Simulation summary

- K2MgTe2 in Ibam: r2SCAN+rVV10 d$_{NN}$(Mg–Te) 2.80 angstrom, d$_{NN}$(K–Te) 3.49 angstrom
- Ta3Mo8 in C2/m: r²SCAN nearest-neighbour spacing d(Mo–Mo) 2.67 angstrom, d$_{NN}$(Ta–Mo) 2.75 angstrom